Within rev-vdW-DF2 on r2SCAN+rVV10 geometries, the reaction Ge-O + HCl → Ge-Cl + H-O of one molecule with one Ge-O bond in a-GeO2 (one typical bond, r = 1.75 Å, θ(Ge–O–Ge) = 126°, nearest neighbors of attacked Ge: 4 O, of leaving O: 2 Ge) (remark: not checked against measurements; a learned potential made the glass) is found to have a relative energy ΔE of the reactant complex (free gas + empty glass = 0) of -0.25 eV.